Simulation summary

Crystal	Case	Theory	Remark	Result
near-interface Si dangling bond with two C and one N back-bonds at nitrided SiO2 on 4H-SiC(11-20)	0.6 Å into the 4H-SiC from interface 1, total charge +1, reaction: Si-H + H on an anion → bare Si + H2	r2SCAN + transition-state theory with a kT/h prefactor	one path at one site in one model; the same calculation in HSE06 missed its lab check	log10 of the zero-point-corrected forward rate per second (at 125 °C) -10.2; log10 of the zero-point-corrected forward rate per second (at 400 °C) -0.5; log10 of the zero-point-corrected reverse rate per second (at 125 °C) 8.5; log10 of the zero-point-corrected reverse rate per second (at 400 °C) 10.5
threefold-coordinated Si with two O and one Si neighbours and an unpaired dangling bond, near the SiO2/Si(001) interface (model 2)	0.9 Å into the amorphous SiO2 from interface 1, total charge 0, reaction: Si• + HCl → Si-Cl + H	r2SCAN+rVV10 + transition-state theory with a kT/h prefactor	one path at one site in one model; a route with other bond changes is lower; not checked against measurements	log10 of the zero-point-corrected forward rate per second (at 125 °C) 7.3; log10 of the zero-point-corrected forward rate per second (at 400 °C) 9.8; log10 of the zero-point-corrected reverse rate per second (at 125 °C) 7.6; log10 of the zero-point-corrected reverse rate per second (at 400 °C) 10.0
V_O near the interface of SiO2 on Si0.75Ge0.25(001), Si0.75Ge0.25 lattice-matched in plane to Si	2.0 Å into the amorphous SiO2 from interface 1, total charge 0, reaction: Si-Si + H2O → Si-OH + H-Si	r2SCAN+rVV10 + transition-state theory with a kT/h prefactor	one path at one site in one model; not checked against measurements	log10 of the zero-point-corrected forward rate per second (at 125 °C) 1.0; log10 of the zero-point-corrected forward rate per second (at 400 °C) 6.1; log10 of the zero-point-corrected reverse rate per second (at 125 °C) -13.9; log10 of the zero-point-corrected reverse rate per second (at 400 °C) -2.7
regular Hf-O bond near the interface of HfO2/nitrided SiO2 on Si(001)	1.1 Å into the amorphous SiO2 from interface 2, the first interface of SiO2 with HfO2, total charge 0, reaction: Hf-O + H2O → Hf-OH + H-O	RPBE + transition-state theory with a kT/h prefactor	one path at one site in one model; no saddle lies above both ends; not checked against measurements	log10 of the zero-point-corrected forward rate per second (at 125 °C) -17.3; log10 of the zero-point-corrected forward rate per second (at 400 °C) -4.8
N-vacancy defect near the interface between SiO2 and GaN(1-100)	1.7 Å into the GaN from interface 1, total charge +2, reaction: H in the N vacancy → the vacancy + H on a nearby anion	r2SCAN + transition-state theory with a kT/h prefactor	one path at one site in one model; may include a change elsewhere in the stack; not checked against measurements	log10 of the zero-point-corrected forward rate per second (at 125 °C) -7.9; log10 of the zero-point-corrected forward rate per second (at 400 °C) 0.8; log10 of the zero-point-corrected reverse rate per second (at 125 °C) -5.2; log10 of the zero-point-corrected reverse rate per second (at 400 °C) 2.4
As DB [one Al, one Ga, one In back-bonded] near the Al$_2$O$_3$/As-terminated In$_{0.5}$Ga$_{0.5}$As(001) interface	1.1 Å into the In0.5Ga0.5As from interface 1, the upper As-terminated (001) face of In0.5Ga0.5As against Al2O3, total charge 0, reaction: As-H → bare As + H in a nearby bond	HISS + transition-state theory with a kT/h prefactor	one path at one site in one model; the bonds that change differ from those named; not checked against measurements	log10 of the zero-point-corrected forward rate per second (at 125 °C) -4.7; log10 of the zero-point-corrected forward rate per second (at 400 °C) 2.7; log10 of the zero-point-corrected reverse rate per second (at 125 °C) 6.4; log10 of the zero-point-corrected reverse rate per second (at 400 °C) 9.3